Simulation summary

Task: estimate the MACE-MPA-0 (machine-learned potential) result for WNi<sub>3</sub> intermetallic (Pm-3m).
Answer: bulk modulus 212 GPa

Q: What does N12 give for NaB<sub>2</sub>NbO<sub>6</sub> (R-3)?
A: The bulk modulus is 58 GPa.

Q: What does MACE-MPA-0+D3(BJ) (machine-learned potential) give for Li<sub>2</sub>TeBr<sub>6</sub> (P-31m)?
A: The bulk modulus is 18 GPa.

Task: estimate the rVV10 result for TiZrSe<sub>3</sub>Te (P3m1).
Answer: bulk modulus 34 GPa